DFT results

When Ti₄SnGeAs₂Te₄ (I4̄2m) (at 1.5 GPa) is calculated with LDA, the volume per atom is 19.2 Å^3/atom.
When MoRu₃Si₂ (P4/mmm) is calculated with r2SCAN, the density of states within about 0.2 eV of the Fermi energy is 0.367 states/eV per atom.
We ran PET-OMAD-S (machine-learned potential) on Sc₃CSn (Pm3̄m) and found that its Hill shear modulus is 82.94 GPa, its VRH-averaged elastic modulus E is 196.2 GPa, its elastic stiffness constant C11 is 231.7 GPa, its elastic stiffness constant C12 is 38.98 GPa, its elastic stiffness constant C44 is 75.04 GPa and its highest Γ-point phonon frequency of the simulation cell is 547.1 cm-1.
When Cd₂ZnSSe₂ (Imm2) is calculated with r2SCAN+SOC, the calculated lowest direct bandgap is 1.204 eV.
When Mo₃In (Pm3̄n) is calculated with PBEsol+DMFT, the largest screened d-shell local moment in the paramagnetic phase is 0.041 μB, the largest equal-time local magnetic moment of any d shell is 1.780 μB and the mass enhancement m*/m is 1.122.
When Cd2HgS2Te (P3m1) is calculated with rSCAN (remark: doubtful: it includes the strain energy of another functional's geometry), the formation energy per atom is -0.52 eV per atom.
When Nb₂PtS₄Se₂ (P3m1) is calculated with r2SCAN+D3(BJ), the lowest zone-centre optic mode frequency (negative when imaginary) is 23.95 cm-1.
We ran PBEsol on AgGaTe₂ (I4̄2d) (ε_biax = +1.5% in the (110) plane) (remark: without LO-TO splitting) and found that its highest Γ-point phonon frequency is 196 cm-1.
We ran LDA on hexagonal GaP (+3.6% biaxial (101̄0) strain at constant perpendicular cell length) and found that its strain energy Es is 33.42 meV per atom and its average in-plane normal stress (+ tensile, − compressive) is 6.832 GPa.
We ran HSE06 on LaAu2Cu2 (I4/mmm) and found that its volume per atom is 20.2 Å^3/atom.
When SrLi₂O₂ (I4₁/amd) is calculated with r2SCAN, the calculated bandgap energy is 3.78 eV.
We ran AM05 on Cu₂IrMg (P4/mmm) and found that its calculated bandgap energy is 0.00 eV.
When Mg₂TiGa (P4/mmm) is calculated with HSE06, the elastic stiffness constant C13 is 40.52 GPa, the elastic stiffness constant C33 is 138.8 GPa, the elastic stiffness constant C44 is 67.75 GPa, the Voigt-Reuss-Hill Poisson ratio ν_VRH is 0.222, the longitudinal sound speed in the polycrystalline material is 6.094 km s⁻¹ and the aggregate shear-wave velocity VS is 3.641 km s⁻¹.
We ran MS0 on Ag2In2Se3S (Pm) and found that its density of states within about 0.4 eV of the Fermi energy is 0.064 states/eV per atom and its energy relative to the composition-weighted average of AgInS₂ and AgInSe₂ in their Pmn21 forms is 0.060 meV per atom.
We ran mBJ on TiSiO₄ (Cmmm) (shear strain of +4.5% between the [010] and [001] directions) and found that its calculated bandgap energy is 2.15 eV.
When Ba₂MgS₃ (P3̄m1) is calculated with PBEsol, the conduction-band effective mass is 0.43 mₑ.
We ran r2SCAN on ZnHfS₂O (Cc) and found that its crystal density is 6.177 g/cc, its avg. NN distance rNN is 2.148 angstrom, its unit cell dimension a is 10.14 angstrom, its lattice constant b is 6.278 angstrom, its c is 7.258 angstrom and its β (conventional cell) is 131.1 deg.
We ran r2SCAN on Ga2AlP2As (P-3m1) (on the lattice of In2AlP2As) and found that its calculated bandgap energy is 0.00 eV.
We ran DSH on Rb₂PdP₂ (Cmcm) (remark: doubtful: the k-points may have missed a band edge, or a crossing of bands) and found that its calculated bandgap energy is 2.25 eV.
We ran PET-MAD-S 1.6 (machine-learned potential) on L12 TaIr₃ (Pm3̄m) (at 2 GPa) and found that its lowest zone-centre optic mode frequency (negative when imaginary) is 137.2 cm-1.
When cubic Mn₂RuSn (F4̄3m) is calculated with r2SCAN, the unit cell dimension a is 6.311 angstrom, the crystal density is 8.713 g/cc and the avg. NN distance rNN is 2.733 angstrom.
When VS (Pnma) (shear strain of +1.5% between the [001] and [100] directions) is calculated with r2SCAN (remark: without LO-TO splitting), the highest Γ-point phonon frequency is 412 cm-1.
We ran PBEsol on GaAlWO₆ (P3̄1c) and found that its elastic stiffness constant C13 is 120.0 GPa, its elastic stiffness constant C33 is 284.2 GPa, its elastic stiffness constant C44 is 86.71 GPa, its Voigt-Reuss-Hill Poisson ratio ν_VRH is 0.287, its longitudinal sound speed in the polycrystalline material is 6.915 km s⁻¹ and its aggregate shear-wave velocity VS is 3.777 km s⁻¹.
When In₄AsP₃ (Pm3̄m) (-2% strain applied along the [110] axis) is calculated with HSE06 (remark: without LO-TO splitting), the highest Γ-point phonon frequency is 266 cm-1.
When NiZrF₆ (Fm3̄m) (+1.5% biaxial (001) strain at constant perpendicular cell length) is calculated with PBE0-1/3 (remark: without LO-TO splitting), the highest Γ-point phonon frequency is 652 cm-1.
When Zn₃AsCl₃ (Pm) is calculated with WC, the reciprocal of the direction-averaged inverse hole effective mass is 0.288 mₑ.
When NbNiGe (I4/mmm) is calculated with PBEsol, the bulk elastic modulus is 204 GPa.
We ran HSE12s on NiCuSn4 (P4/mmm) and found that its bulk elastic modulus is 78 GPa.
We ran LDA on NbAs (P4/nmm) and found that its density of states within about 0.2 eV of the Fermi energy is 0.440 states/eV per atom and its avg. Fermi velocity vF is 3.908 10⁵ m/s.
We ran PBEsol on AgScIrPt (F4̄3m) and found that its formation energy per atom is -0.39 eV per atom.
We ran TASK on NaAgS (P4/nmm) and found that its reciprocal of the direction-averaged inverse hole effective mass is 0.725 mₑ.
We ran LDA on GaAlS2Se (Cm) (+1% biaxial strain in the (100) plane) and found that its lowest zone-centre optic mode frequency (negative when imaginary) is 88.21 cm-1.